Zr diffusion along the coincidence interface of Mo(001) with TiN(001), 8:9 surface unit cells, twist angle 45°, in-plane strain in TiN of -0.7% and -0.7%
functional: DFT-PBEsol
remark: the same calculation in r2SCAN missed its lab check; an idealized interface
migration barrier of the pair of substitutional Zr and a vacancy on Mo sites (along [010]): 2.26 eV
migration barrier of the pair of substitutional Zr and a vacancy on Mo sites (along [-100]): 2.26 eV